Calculated properties

A substitutional In atom adjacent to a substitutional Ga atom (In_Si–Ga_Si) in diamond cubic Si (lowest formation energy configuration for each q) was studied in hybrid DFT (HSE06) (remark: the pair may not be bound; a charge isn't stable at this strain), where its ΔE_f at -2% biaxial strain in the (001) plane, lowest-energy defect orientation, q = -2, E_F = E_VBM equals 22 meV, its ΔE_f at +2% biaxial strain in the (001) plane, lowest-energy defect orientation, q = -2, E_F = E_VBM equals -571 meV, its formation energy at -1% strain under [110] uniaxial stress relative to the unstrained crystal, charge state -2, energetically most favourable orientation, Fermi level at the valence band maximum equals -99 meV and its formation energy at +1% strain under [110] uniaxial stress relative to the unstrained crystal, charge state -2, energetically most favourable orientation, Fermi level at the valence band maximum equals -135 meV.